First-principles data

| formula | space group | system | functional | computed band gap [eV] | measured |
|---|---|---|---|---|---|
| titanium mononitride | P$\bar{6}$2m, No. 189 | with the lattice vectors of TiO | DFT (LDA) | 0.00 | unstrained TiN (rock-salt (B1), Fm-3m): band gap 0 eV (a metal, no gap) |
| B$_4$TaZr | P6/mmm, No. 191 | SL with (m, n) = (2, 2) | GAM | 0.00 | - |
| η-AuSn$_4$ | Ccce, No. 68 | ε$_{biax}$ = +1.6% in the (010) plane | HISS+SOC | 0.00 | - |
| ordered Al$_{0.5}$In$_{0.5}$Pt | Pmm2, No. 25 | - | HISS | 0.00 | - |